First-principles data

Al(111) (clean surface), ordered monolayer of the phosphonic acid C7H9O3P (R-PO(OH)2 → RPO3H* + ½ H2, R = benzyl), 4.15 molecules per nm², 2 per cell
functional: rev-vdW-DF2
mean number of adsorbate–substrate bonds: 2 per molecule
avg. bond length, adsorbate O to substrate Al: 1.95 Å

bare AlN(10-10) surface, ordered monolayer of the amine C6H7N (R-NH2 → RNH2*, R = phenyl), 3.24 molecules per nm², 1 per cell
functional: rev-vdW-DF2
remark: protons moved, so the layer isn't quite the equation's product
mean number of adsorbate–substrate bonds: 1 per molecule
N(molecule)–Al(surface) bond length: 1.88 Å